DFT results

W2Se3Te (space group Pmn21) by optB88-vdW (remark: doubtful: it includes the strain energy of another functional's geometry) => ΔEf -0.37 eV atom⁻¹
rhombohedral AuBO2 (space group R-3m) by MACE-MPA-0 (machine-learned potential) (remark: without LO-TO splitting) => top zone-centre optical mode 654 1/cm
trigonal Al5BAs6 (space group P3m1) by PBEsol => V/N 21.4 Å³/atom
rhombohedral ordered In0.5Ga0.5 (space group R-3m) by PBEsol => calculated Eg 0.00 eV
Cs2PNO6 (space group Pm), +2% biaxial strain in the (100) plane by PBE0@PBE => calculated Eg 5.82 eV
orthorhombic ScTiN2 (space group Pmmn) by RPBE => V/N 10.7 Å³/atom
trigonal Ag2PbGeO4 (space group P-3m1), under 4 GPa by r2SCAN+rVV10 => calculated Eg 0.00 eV
rhombohedral Ru2CoIrSi8 (space group R3m) by PET-OMat-S (machine-learned potential) => ΔEf -0.37 eV atom⁻¹